hexagonal CsMnF3 (P63/mmc); r2SCAN+U; volume: 17.0 Å³ per atom
Ti2MnZnGa4 (P4/mmm); DFT (PBEsol); volume: 14.2 Å³ per atom
La2PtO5 (C2/c); DFT (r2SCAN); volume: 14.3 Å³ per atom
Al2TiS4 (P-3m1); r2SCAN+rVV10; volume: 20.1 Å³ per atom